Simulation summary

crystal  symmetry  method  average volume per atom [Å³/atom]
CCuNSe  R3m, #160  r2SCAN meta-GGA  19.5
Ag5Au3Rh  Imm2, #44  r2SCAN meta-GGA  16.9